Simulation summary

tetragonal CeTi2Sn2Sb in P4mm, same cell size and shape as CeTi2Ge2Sb by GGA-PBE → spin polarization near the Fermi level 37.71 %, highest spin moment of any atom 0.479 μB
orthorhombic Fe5Co2 in Fmmm, (001) biaxial strain, ε = +2.4% by GGA-PBEsol → spin polarization near the Fermi level -24.58 %, highest spin moment of any atom 2.507 μB, mean in-plane stress (negative in compression) 7.585 GPa
tetragonal Sr2HfRuO6 in P4/mmm by r²SCAN (remark: doubtful) → spin polarization near the Fermi level -89.89 %
cubic MnPtNi6 in Fm-3m, +0.75% uniaxial deformation along [001] by GGA-PBEsol (remark: doubtful) → spin polarization near the Fermi level -46.79 %
hexagonal Ba2Mn2Sb2O in P63/mmc by GGA-PBE → spin polarization near the Fermi level -22.87 %, highest spin moment of any atom 4.142 μB
Mn3Co6Ga2Sn in P-3m1, -1.2% uniaxial strain along [0001] by GGA-PBEsol (remark: doubtful: the average over energy may be far from the value at the Fermi level itself, and can even change the other way) → spin polarization near the Fermi level 56.69 %
rhombohedral Fe2CoPd in R-3m, same cell size and shape as Fe2CoNi by GGA-PBEsol (remark: doubtful) → spin polarization near the Fermi level 20.91 %
V4AlSe8 in F-43m by r²SCAN (remark: doubtful: the average over energy may be far from the value at the Fermi level itself, and can even change the other way) → spin polarization near the Fermi level 25.53 %
trigonal H2CoO2 in P-3m1, under biaxial strain of -1.5% in the (0001) plane, other dimensions fixed by r2SCAN+rVV10 → spin polarization near the Fermi level -100 %, highest spin moment of any atom 2.702 μB, strain-induced change in total energy 2.353 meV/atom, mean in-plane stress (negative in compression) -3.223 GPa
tetragonal CaRuO2Se in P4/mmm by GGA-PBE (remark: doubtful) → spin polarization near the Fermi level 17.30 %, highest spin moment of any atom 0.382 μB
rhombohedral VMn3O8 in R-3m by PBE+D3(BJ) (remark: doubtful: the average over energy may be far from the value at the Fermi level itself, and can even change the other way) → spin polarization near the Fermi level 32.82 %
tetragonal Sr2TiRuO6 in P4/mmm, same cell size and shape as Ba2TiRuO6 by r²SCAN (remark: doubtful) → spin polarization near the Fermi level -88.50 %
tetragonal Hf2Ru2VN5 in I4/mmm by PW91 → spin polarization near the Fermi level 35.66 %, highest spin moment of any atom 0.927 μB
hexagonal IrRh2Co9 in P-62m by GGA-PBEsol → spin polarization near the Fermi level -28.52 %, highest spin moment of any atom 1.772 μB
orthorhombic IrCo5 in Amm2, under 3 GPa pressure by GGA-PBE → spin polarization near the Fermi level -24.78 %, highest spin moment of any atom 1.755 μB
NiO, ultrathin sheet, same cell size and shape as SnO by GGA-PBEsol → spin polarization near the Fermi level -30.68 %